Simulation summary

r²SCAN run on a-InGaZnO₄ (cooling rate 3 K/ps), O atom (bonded to 1 Ga and 3 Zn; 3.48 Å from the defect) at an O vacancy holding one H (charge +1; as H on metal; the missing O was bonded to 3 In and 1 Zn; nearest metals Zn at 2.0 Å, In at 2.0 Å, In at 2.7 Å, In at 3.1 Å and Ga at 3.3 Å) (remark: such values missed their lab check; a learned potential made the glass) finished: C_Q (e²qQ/h) of ¹⁷O = 3.22 MHz, asymmetry ηQ of the quadrupole coupling tensor = 0.62